{"formula": "CuInSTe", "sg": "I2_12_12_1, #24", "case": "(011) slab, Te-terminated, with In beneath, from the bulk band edges", "xc": "r²SCAN+rVV10", "VBM depth below vacuum [eV]": 4.8}
{"formula": "GaMoO4", "sg": "I4_1md, #109", "case": "(110) slab, terminated by a half-occupied layer of O, with a half-occupied layer of O, GaMo, 2 O, 2 O and GaMo beneath, from the bulk band edges", "xc": "r²SCAN+U", "VBM depth below vacuum [eV]": 7.6}